DFT results

compound; symmetry; case; theory; calculated smallest direct gap [eV]
(100) AgCuIn2Te4 surface; I-42m; 6.3 Å thin film; r2SCAN meta-GGA; 0.754